Calculated properties

| crystal | space group | system | method | remark | result |
|---|---|---|---|---|---|
| Ir2CoAl3 | P4/mmm | - | DFT (PBEsol) | - | density of states N(E) averaged over approximately E$_{F}$ ± 0.4 eV 0.283 states/eV per atom; electron spin polarization in an energy window around E$_{F}$ 7.25 %; maximum local spin moment 0.304 Bohr magnetons |
| Ni$_{5}$Ga$_{2}$Sb | I4/mmm | - | rMS-RPBEl | doubtful: it includes the strain energy of another functional's geometry | formation energy -0.29 eV/atom |
| AgInHfS$_{3}$ | Cmcm | - | DFT (PBEsol) | without LO-TO splitting | ω$_{max}$(Γ) 378 1/cm |
| Rb2AgPS4 | P-1 | neutral Rb vacancy (7-fold site), 32-atom cell, from the pure elements | HSE06 hybrid DFT | doubtful: it includes the strain energy of another functional's geometry | formation enthalpy 3.72 eV |